DFT results

MoCrCoIr in Pmmm, No. 47
functional: DFT-r2SCAN
plasma frequency: 5.51 eV
rms Fermi velocity: 4.32 ×10⁵ m/s
resistivity times mean free path: 7.86 ×10⁻¹⁶ Ω m²
lowest plasma frequency: 4.71 eV
highest plasma frequency: 5.97 eV
resistivity times mean free path along best axis: 6.49 ×10⁻¹⁶ Ω m²

YMgRh in P-62m, No. 189
functional: DFT-r2SCAN
resistivity times mean free path along worst axis: 20.4 ×10⁻¹⁶ Ω m²

Sc5Ru4Au in P4/mmm
functional: DFT-r2SCAN
mean Bader charge (Sc): 1.51 e
mean Bader charge (Ru): -1.54 e
mean Bader charge (Au): -1.36 e

BaCoGa3 in Pm-3m, No. 221
functional: DFT-r2SCAN
colour CIELAB (L*): 76
colour CIELAB (a*): 3
colour CIELAB (b*): -5
colour CIELAB (C*): 6

La2YZnS5 in Cmc2_1, No. 36
functional: DFT-r2SCAN
bulk modulus: 74 GPa

Au3In2Sb in Cmcm, No. 63
functional: DFT-r2SCAN
reflectance (450 nm): 72 %
reflectance (550 nm): 76 %
reflectance (633 nm): 77 %
reflectance (650 nm): 77 %

Y5SbTe5 in C2/m, No. 12
functional: r²SCAN+rVV10
mean Bader charge (Y): 1.75 e
mean Bader charge (Sb): -1.88 e
mean Bader charge (Te): -1.37 e

Fr2NaTlI6 in Fm-3m, No. 225
functional: DFT-HSE06
calculated band gap: 0.6 eV

LaRu2RhB2 in Cmmm, No. 65
functional: DFT-r2SCAN
absorption of a small sphere in water (400 to 700 nm): 12 μm²/μm³
absorption of a small sphere in water (700 to 1350 nm): 5.6 μm²/μm³

Lu3NiRh2 in P4/mmm, No. 123
functional: DFT-r2SCAN
interband ε2 (3 eV): 7.4
interband ε2 (5 eV): 9.9

Tl5AtCl4 in C2/m, No. 12
functional: r²SCAN+rVV10
calculated least direct gap: 2.37 eV
calculated band gap with spin-orbit coupling: 1.81 eV
calculated least direct gap with spin-orbit coupling: 1.87 eV

Mg2FeNi5B2 in P4/mbm
functional: DFT-r2SCAN
magnetisation: 0.44 T
spin polarisation at Fermi level: -23 %

C19H9F6O3P in R-3c, No. 167
functional: r²SCAN+rVV10
energy above hull: 194 meV/atom
cohesive energy: 5.50 eV/atom
density: 1.85 g/cm³

Mo3Cr3Si2 in R32
functional: DFT-r2SCAN
mean spins with what they induce (Cr): 0.60 μB

TlSb(AsO4)2 in P-3
functional: DFT-r2SCAN
formation energy: -1.3 eV per atom

Sc4Ru2PdGa in R-3m
functional: DFT-r2SCAN
states at the Fermi level: 0.35 per eV per atom

Ni3PdN in Cmmm
functional: DFT-r2SCAN
magnetic moment: 0.2 μB per atom

Li2SrCaCl6 in R3, No. 146
functional: r²SCAN+rVV10
nearest neighbours (Li–Cl): 2.47 Å
nearest neighbours (Ca–Cl): 2.73 Å
nearest neighbours (Sr–Cl): 2.85 Å

BiHP4O12 in P-1, No. 2
functional: DFT-r2SCAN
elastic constant (C44): 26.0 GPa
elastic constant (C55): 35.1 GPa
elastic constant (C66): 22.6 GPa
elastic constant (C14): -5.1 GPa
elastic constant (C15): -6.0 GPa
elastic constant (C16): -15.7 GPa

Ba2Zn3Ga in Fmmm, No. 69
functional: DFT-r2SCAN
resistivity times mean free path along worst axis: 23.7 ×10⁻¹⁶ Ω m²

C12H32Se2Si4 in P-1, No. 2
functional: r²SCAN+rVV10
hole mass (along b): 2.4 m_e

Cu2HgO3 in Pmmn
functional: DFT-r2SCAN
volume: 12 Å³ per atom

MgCo3B2 in P6/mmm, No. 191
functional: DFT-r2SCAN
field gradient Vzz (Mg): -0.18 ×10²¹ V/m²
field gradient's asymmetry (Mg): 0.00
quadrupole coupling size (Mg): 0.879 MHz
highest NQR line (Mg): 0.264 MHz
field gradient Vzz (Co): 2.93 ×10²¹ V/m²
field gradient's asymmetry (Co): 0.23

NiPdAl in P4/nmm, No. 129
functional: DFT-r2SCAN
volume: 13 Å³ per atom

C12H10CoKN10 in C2/c, No. 15
functional: r²SCAN+rVV10 shifted to the HSE06 gap
refractive index at 589 nm (nearly perpendicular to the bc plane): 1.57
refractive index at 589 nm (at 3° from c): 1.74
refractive index at 589 nm (along b): 1.75

C8H12NO5PS2 in P2_1/m, No. 11
functional: r²SCAN+rVV10
formation energy: -0.4 eV per atom

MgMn4Cr2O12 in C2, No. 5
functional: r²SCAN+U+rVV10 shifted to the HSE06 gap
onset of direct absorption at 1 per μm: 2.91 eV
calculated onset above band gap: 0.16 eV
onset of direct absorption at 10 per μm: 3.04 eV
direct absorption at 589 nm: 0.00 per μm
efficiency of an ideal solar cell 0.5 μm thick by direct absorption: 5.3 %

Zr2NbRh5 in Pbam, No. 55
functional: DFT-r2SCAN
plasma frequency: 2.96 eV
rms Fermi velocity: 3.56 ×10⁵ m/s
resistivity times mean free path: 22.1 ×10⁻¹⁶ Ω m²
lowest plasma frequency: 2.74 eV
highest plasma frequency: 3.35 eV
resistivity times mean free path along best axis: 18.1 ×10⁻¹⁶ Ω m²

CaNi4C in P6/mmm, No. 191
functional: DFT-r2SCAN
shear modulus: 61.4 GPa
Young's modulus: 162 GPa
Poisson ratio: 0.32
density: 6.61 g/cm³
hydrostatic bulk modulus: 147 GPa
universal anisotropy index: 0.40

Sr3Pd2Ga4 in C2/m, No. 12
functional: DFT-r2SCAN
reflectance (450 nm): 52 %
reflectance (550 nm): 62 %
reflectance (633 nm): 65 %
reflectance (650 nm): 66 %

C10H10N2O6 in P2_1/c, No. 14
functional: r²SCAN+rVV10
mean Bader basin volume (C): 7.5 Å³
mean Bader basin volume (H): 4.2 Å³
mean Bader basin volume (O): 16.8 Å³
mean Bader basin volume (N): 13.0 Å³

TlSrInTe3 in Cmcm, No. 63
functional: r²SCAN+rVV10
volume: 36 Å³ per atom